r2SCAN run on non-crystalline In–Ga–Zn oxide with [In]:[Ga]:[Zn] = 3:1:2, In atom (bonded to 6 O; 3.76 Å from the defect) at an O vacancy holding two H (charge 0; as two H on metals; the missing O was bonded to 2 In, 1 Ga and 1 Zn; nearest metals In at 2.0 Å, In at 2.2 Å, Ga at 2.3 Å, Zn at 2.8 Å and Ga at 3.3 Å) (remark: such values missed their lab check, which had only other elements; a learned potential made the glass; includes a lasting rearrangement of the glass) finished: ¹¹⁵In quadrupolar coupling constant C_Q = -301 MHz, EFG asymmetry parameter η = 0.71
r2SCAN run on amorphous indium zinc oxide with an atomic In:Zn ratio of 2:1, In atom (bonded to 5 O; 3.69 Å from the defect) at an O vacancy (charge 0; the missing O was bonded to 1 In and 2 Zn; nearest metals Zn at 1.7 Å, In at 1.8 Å, Zn at 2.4 Å, In at 3.5 Å and In at 3.5 Å) (remark: such values missed their lab check, which had only other elements; a learned potential made the glass; includes a lasting rearrangement of the glass) finished: ¹¹⁵In quadrupolar coupling constant C_Q = 203 MHz, EFG asymmetry parameter η = 0.44
r2SCAN run on amorphous indium zinc oxide with an atomic In:Zn ratio of 5:1, In atom (bonded to 7 O; 3.62 Å from the defect) at an O vacancy (charge 0; the missing O was bonded to 3 In and 1 Zn; nearest metals In at 2.0 Å, In at 2.2 Å, In at 2.5 Å, Zn at 3.3 Å and In at 3.5 Å) (remark: such values missed their lab check, which had only other elements; a learned potential made the glass; it may ionize in a larger cell; the sign means little, as η is near 1) finished: ¹¹⁵In quadrupolar coupling constant C_Q = 176 MHz, EFG asymmetry parameter η = 0.91
HSE06 on r2SCAN geometries run on amorphous indium gallium oxide with an atomic In:Ga ratio of 3:1, In atom (bonded to 5 O; 3.69 Å from the defect) at interstitial H (charge -1; as H on metal; nearest metals In at 1.8 Å, In at 1.9 Å, In at 2.9 Å, In at 3.2 Å and In at 3.3 Å) (remark: such values missed their lab check, which had only other elements; a learned potential made the glass; usually not the lowest form at this charge) finished: ¹¹⁵In quadrupolar coupling constant C_Q = 271 MHz
LAK on r2SCAN geometries run on amorphous indium gallium oxide with an atomic In:Ga ratio of 1:1, In atom (bonded to 6 O at 2.09 to 2.28 Å), defect-free, quenched sample 5 (remark: such values missed their lab check, which had only other elements; a learned potential made the glass) finished: ¹¹⁵In quadrupolar coupling constant C_Q = -119 MHz
r2SCAN with semicore states run on non-crystalline In–Ga–Zn oxide with [In]:[Ga]:[Zn] = 10:1:1, In atom (bonded to 6 O at 2.09 to 2.49 Å), defect-free, quenched sample 6 (remark: such values missed their lab check, which had only other elements; a learned potential made the glass) finished: ¹¹⁵In quadrupolar coupling constant C_Q = 285 MHz
LAK on r2SCAN geometries run on amorphous indium gallium oxide with an atomic In:Ga ratio of 1:2, In atom (bonded to 7 O; 3.45 Å from the defect) at an O vacancy holding two H (charge +2; as one H on metal and a hydroxyl; the missing O was bonded to 2 Ga; nearest metals Ga at 1.8 Å, Ga at 2.0 Å, Ga at 2.7 Å, In at 3.3 Å and In at 3.5 Å) (remark: such values missed their lab check, which had only other elements; a learned potential made the glass) finished: ¹¹⁵In quadrupolar coupling constant C_Q = -91 MHz
HSE06 on r2SCAN geometries run on amorphous indium gallium oxide with an atomic In:Ga ratio of 2:1, In atom (bonded to 7 O; 3.64 Å from the defect) at an O vacancy with one H 2.8 Å away (charge -1; as H on metal; the missing O was bonded to 2 In and 2 Ga; the metals nearest to the vacant site are In at 1.8 Å, Ga at 1.9 Å, In at 2.2 Å, Ga at 2.5 Å and Ga at 3.6 Å) (remark: such values missed their lab check, which had only other elements; a learned potential made the glass; metals trap two of the electrons, and in HSE06 such forms are almost never as stable as charge +1; includes a lasting rearrangement of the glass) finished: ¹¹⁵In quadrupolar coupling constant C_Q = -243 MHz
LAK on r2SCAN geometries run on non-crystalline In–Ga–Zn oxide with [In]:[Ga]:[Zn] = 3:2:1, In atom (bonded to 6 O; 3.47 Å from the defect) at interstitial H (charge -1; as H on metal; nearest metals In at 1.8 Å, Ga at 2.4 Å, Ga at 2.9 Å, In at 2.9 Å and Zn at 3.0 Å) (remark: such values missed their lab check, which had only other elements; a learned potential made the glass; usually not the lowest form at this charge) finished: ¹¹⁵In quadrupolar coupling constant C_Q = -159 MHz
r2SCAN run on amorphous indium zinc oxide with an atomic In:Zn ratio of 1:2, In atom (bonded to 6 O; 3.95 Å from the defect) at interstitial H (charge -1; as H on metal; nearest metals Zn at 1.8 Å, In at 1.9 Å, In at 2.3 Å, Zn at 2.8 Å and Zn at 3.2 Å) (remark: such values missed their lab check, which had only other elements; a learned potential made the glass; usually not the lowest form at this charge; includes a lasting rearrangement of the glass) finished: ¹¹⁵In quadrupolar coupling constant C_Q = -145 MHz, EFG asymmetry parameter η = 0.71
r2SCAN with semicore states run on In2O3 in the amorphous state, In atom (bonded to 4 O at 2.03 to 2.11 Å), defect-free, quenched sample 7 (remark: such values missed their lab check, which had only other elements; a learned potential made the glass) finished: ¹¹⁵In quadrupolar coupling constant C_Q = -305 MHz
r2SCAN with semicore states run on amorphous In-Ga-Zn oxide (In:Ga:Zn = 3:1:1), In atom (bonded to 6 O at 2.10 to 2.45 Å), defect-free, quenched sample 6 (remark: such values missed their lab check, which had only other elements; a learned potential made the glass) finished: ¹¹⁵In quadrupolar coupling constant C_Q = -146 MHz